- Na2Te in Fm-3m, neutral Na interstitial, 24-atom cell: PBEsol calculated largest energy gap near the Fermi level 1.820 eV, calculated E$_{gap}$ (HOMO-LUMO) 0.000 eV
- Na$_{6}$Cl$_{5}$Br in C2/m, neutral Na vacancy defect (next to 1 Br and 5 Cl), 36-atom supercell: RPBE calculated largest energy gap near the Fermi level 5.212 eV, calculated E$_{gap}$ (HOMO-LUMO) 0.000 eV